DFT results

vitreous MgSiO3, reaction Mg-O + NH3 → Mg-NH2 + H-O of one molecule with one Mg-O bond, at one 1.97 Å bond picked for a low transition state, with the attacked Mg bonded to 4 O, and the leaving O to 1 Si and 2 Mg at angles of 91° and 141° to the bond, in the product
functional: r2SCAN+rVV10
remark: a learned potential made the glass; other bonds change too; the attacked bond doesn't fully break
distance of the departing oxygen atom from the attacked magnesium atom: 2.08 Å
distance of the molecule's nitrogen atom from the attacked magnesium atom: 1.99 Å
internuclear distance r from the transferred H to the N of the attacking molecule: 4.03 Å
interatomic distance between the departing O and the migrating H: 0.97 Å